Simulation summary

## BaAg2GeS4 in I-42m
hybrid DFT (HSE06) results
enthalpy of formation: -0.91 eV/atom

## N4ScZr3 in Pm-3m, no. 221
r2SCAN+rVV10 results
enthalpy of formation: -2.10 eV/atom